Calculated properties

HSE06 hybrid DFT run on Ta3MoW2Al2 in I4mm, No. 107 finished: longitudinal sound speed in the polycrystalline material = 5.011 km s⁻¹, speed of sound (shear waves, polycrystal) = 2.563 km s⁻¹, Debye characteristic temperature from elastic data = 336.3 K
PET-MAD-S 1.6 (machine-learned potential) run on Mg3La4Ag in P4/mmm, Hg substituting for Ag, 1 in 4 finished: substitution energy = -0.7 eV
r2SCAN meta-GGA run on Pd7CuP2 in I4/mmm finished: cell parameter a = 3.919 Å, c-axis lattice parameter = 19.24 Å, ρ = 9.782 g cm⁻³, mean distance to the closest neighbouring atom = 2.466 Å, minimum interatomic distance = 2.356 Å
HSEsol run on Cd3HgS3Se in Cm, No. 8 finished: calculated direct gap Eg,dir = 1.290 eV, directionally averaged hole effective mass (harmonic mean) = 0.297 mₑ
HISS run on 1T-VS2, point defect Sc_V, 1/9 substitution (remark: doubtful: the run may have ended in a false, metastable or unconverged electronic or spin state) finished: net spin magnetic moment per cell = 8 μB, maximum local spin moment = 1.584 μB
PET-OMat-S (machine-learned potential) run on Hf3Zr2CN4 in I4mm (remark: without LO-TO splitting) finished: highest optical phonon frequency at Γ = 573 1/cm
GGA-PBEsol run on AgAlO2 in Pna21, No. 33, point defect Nb_Al, 1/8 substitution finished: substitution energy = 1.8 eV
HSE06 hybrid DFT run on Ba2N2Cl in C2/c, No. 15 (remark: doubtful: it includes the strain energy of another functional's geometry) finished: E_form = -1.3 eV/atom
GGA-PBEsol run on Fe3Ge in Pm-3m, Zn substituting for Ge, 12.5% Zn finished: near-Fermi-level density of states (DOS, window half-width ≈ 0.4 eV) = 0.799 states/eV per atom, spin polarisation in the vicinity of the Fermi level = -47.99 %, net spin magnetic moment per cell = 51.6 μB, maximum local spin moment = 2.235 μB
HSE06 hybrid DFT run on MgRuAs in P-62m, No. 189, (10-10) surface plane, 5.8 Å thin film finished: near-Fermi-level density of states (DOS, window half-width ≈ 0.2 eV) = 0.385 states/eV per atom
r2SCAN meta-GGA run on TiSnSSe3, point defect V_S^0 (3-fold site) in a sheet, calculated in a cell of 36 atoms (remark: doubtful) finished: near-Fermi-level density of states (DOS, window half-width ≈ 0.4 eV) = 0.193 states/eV per atom
r2SCAN meta-GGA run on PtAg3 in R-3m, No. 166, (11-20) surface plane, 4.2 Å thin film finished: near-Fermi-level density of states (DOS, window half-width ≈ 0.2 eV) = 0.653 states/eV per atom
HISS run on MgW4Ir5 in P4/mmm, No. 123 finished: calculated E_gap = 0.0 eV
HSE06 hybrid DFT run on Sc3Hf2N4 in C2/m, No. 12, (0 0 1) surface plane, 13.4 Å thin film (remark: doubtful: it includes the strain energy of another functional's geometry) finished: surface formation energy = 2.1 J/m²
r2SCAN meta-GGA run on Ti5CN4 in I4/mmm, No. 139, point defect V_N^0 (site 2 of 2), 50-atom cell, chemical potentials of the pure elements finished: defect formation enthalpy ΔHf = 3.0 eV
r2SCAN+D3(BJ) run on ScNb2B6 in P6/mmm, No. 191, (10-10) surface plane, 4.6 Å thin film finished: work function = 4.7 eV
HSEsol run on ZrTiMn4, slab cut parallel to the (10-10) plane, approximately 12 Å thick finished: near-Fermi-level density of states (DOS, window half-width ≈ 0.2 eV) = 0.603 states/eV per atom
HSE06 hybrid DFT run on LaFeSi2 in Cmcm, No. 63, (1 0 0) surface plane, 4.1 Å thin film finished: work function = 3.2 eV
r2SCAN meta-GGA run on Sc3NiAu2 in P-3m1, No. 164 finished: calculated E_gap = 0.0 eV
mBEEF run on PtNi2Ag3O6 in C2/m, No. 12, point defect Ni_Ag^0 (site 1 of 2), 36-atom cell, chemical potentials of the pure elements (remark: doubtful: it includes the strain energy of another functional's geometry) finished: defect formation enthalpy ΔHf = 0.2 eV
PET-MAD-S 1.6 (machine-learned potential) run on Sc8SnGe3N2 in Amm2 finished: speed of sound (shear waves, polycrystal) = 3.649 km s⁻¹, Debye characteristic temperature from elastic data = 453.6 K
MGGAC run on Nb5SiAs2 in C2/c, No. 15, point defect Nb_As^0, calculated in a cell of 32 atoms finished: near-Fermi-level density of states (DOS, window half-width ≈ 0.4 eV) = 0.525 states/eV per atom
HSEsol run on LaNbO4 in Cmc21, No. 36, (0 1 0) surface plane, 14.6 Å thin film finished: conduction band minimum below the vacuum level = 2.8 eV
GGA-PBEsol run on wurtzite-stannite Li2CdGeS4, point defect Li_Ge^0, 32-atom cell, chemical potentials of the pure elements finished: defect formation enthalpy ΔHf = 3.0 eV
SOGGA11 run on Ga5AlP6 in Pmm2, No. 25, point defect Si_P (site 1 of 4), 1/12 substitution finished: substitution energy = 2.1 eV
r2SCAN+rVV10 run on Au2Ag6Sb in Immm, (010) surface, 13.0 Å film finished: surface formation energy = 1.2 J/m²
GGA-PBEsol run on In2CrAlO6 in R3, No. 146 finished: electron effective mass = 0.33 mₑ
optB88-vdW run on Cu2HgSnSe3S in Cm, No. 8 finished: Cu2HgSnSe4–Cu2HgSnS4 mixing energy (I-42m endmembers as reference) = 0.282 meV per atom
r2SCAN meta-GGA run on Nb4Pt in C2/m, No. 12 finished: E_form = -0.3 eV/atom
r2SCAN meta-GGA run on LiBa2RuO6 in R-3m, No. 166, point defect Mg_Li, 1/4 substitution finished: near-Fermi-level density of states (DOS, window half-width ≈ 0.4 eV) = 0.371 states/eV per atom, spin polarisation in the vicinity of the Fermi level = 82.21 %, net spin magnetic moment per cell = 5 μB, maximum local spin moment = 0.943 μB
vdW-DF-cx run on MgGa2SnAs4 in I-42m, No. 121, point defect Ge_Ga, 1/8 substitution finished: calculated energy gap between occupied and unoccupied states = 0.000 eV
r2SCAN meta-GGA run on Sc5Pd4Au in P4/mmm, (101) surface, 12.8 Å film finished: work function = 3.7 eV